Calculated properties

Q: What does GGA-PBEsol give for ZrPtSi2 (Pmn21)?
A: The electronic DOS in a window of about ±0.2 eV centered on the Fermi energy is 0.284 states/eV per atom.

Q: What does r2SCAN+rVV10 give for a (10-11)-oriented surface of AuCu4 (R-3m) (9.2 Å thick)?
A: The electronic DOS in a window of about ±0.2 eV centered on the Fermi energy is 0.281 states/eV per atom.

Task: estimate the GGA-PBE result for a (001)-oriented surface of TiSi2-type TiGe2 (8.8 Å thick).
Answer: electronic DOS in a window of about ±0.2 eV centered on the Fermi energy 0.955 states/eV per atom

Q: What does r²SCAN give for Cu3Au-type Pt3Mn?
A: The electronic DOS in a window of about ±0.2 eV centered on the Fermi energy is 0.706 states/eV per atom, the mean carrier speed at the Fermi energy is 4.789 10⁵ m/s, the degree of spin polarisation around EF is 21.28 % and the largest atomic spin magnetic moment is 4.064 Bohr magnetons.
When it is measured, the ordered moment is 3.6 μB (for Mn).